KBiO$_{2}$ (space group C2/c), +3% biaxial strain in the (010) plane
functional: PBEsol
static ε$_{r}$: 17

ZrTa3Ge4Te4 (space group I4mm)
functional: LDA
enthalpy of formation: -0.4 eV per atom

InBiS$_{2}$ (space group R-3m)
functional: PBEsol
arithmetic mean of the Voigt and Reuss shear moduli: 22.64 GPa
aggregate Young's modulus Y (VRH): 57.50 GPa
second-order elastic constant C$_{11}$: 85.18 GPa
second-order elastic constant C$_{12}$: 27.58 GPa
second-order elastic constant C$_{13}$: 32.97 GPa
second-order elastic constant C$_{33}$: 40.93 GPa

Y$_{3}$ZnAl$_{3}$Si$_{2}$ (space group P-62m)
functional: HSEsol
density of states within about 0.2 eV of the Fermi energy: 0.278 states/eV per atom

CoNi$_{2}$ (space group I4/mmm), +0.5% biaxial strain in the (001) plane
functional: EAM (force field)
volume: 12 A^3/atom

Sc$_{2}$NiZn (space group Amm2)
functional: r2SCAN
volume: 18 A^3/atom

Mg2Ge4S3Se3 (space group Cm)
functional: vdW-DF-cx
computed band gap: 0.7 eV

V$_{5}$Mo$_{2}$ (space group I4/mmm)
functional: HSE06
lowest optical phonon frequency at Γ (imaginary shown as negative): -43.06 cm-1

Zn$_{2}$SeS (space group Cm)
functional: r2SCAN
enthalpy of formation: -0.9 eV per atom

KTlH2F4 (space group I422)
functional: PET-MAD-S 1.6 (machine-learned potential)
remark: without LO-TO splitting
highest optical phonon frequency at Γ: 1471 cm-1

ZnHfO$_{3}$ (space group R3c)
functional: r2SCAN
static ε$_{r}$: 28

MgNi (space group P4/mmm)
functional: HSE06
density of states within about 0.2 eV of the Fermi energy: 0.294 states/eV per atom
mean carrier speed at the Fermi energy: 8.048 10⁵ m/s

BaIr$_{2}$Pd (space group R3m)
functional: HSE06
volume: 23 A^3/atom

Mg$_{2}$YZn$_{3}$ (space group P4/mmm)
functional: HSE12s
compression modulus: 52 GPa

triclinic Cu2InAlOSe3 (space group P1)
functional: MACE-MPA-0+D3(BJ) (machine-learned potential)
enthalpy of formation: -0.7 eV per atom

Hf$_{2}$Ti$_{3}$Rh (space group R-3m)
functional: LDA
density of states within about 0.2 eV of the Fermi energy: 1.296 states/eV per atom